Simulation summary

gas-phase reaction SBr2 → SBr + Br; PBE0-D3(BJ) (remark: not checked against measurements); bond dissociation energy at 298 K (as an enthalpy): 205.1 kJ mol⁻¹; reaction entropy at 298 K and 1 bar: 116 J/(mol K)